Simulation summary

Compound	System	Theory	Remark	Stable charge across the gap of In0.5Ga0.5As [e]
interstitial H near the interface of Al2O3 on cation-terminated In0.5Ga0.5As(001)	0.4 Å into the amorphous Al2O3 from interface 1, the upper cation-terminated (001) face of In0.5Ga0.5As against Al2O3, bonded to 1 O at charge +1, bonded to 1 In at charge -1	r2SCAN	one site in one model; shallow levels aren't counted	1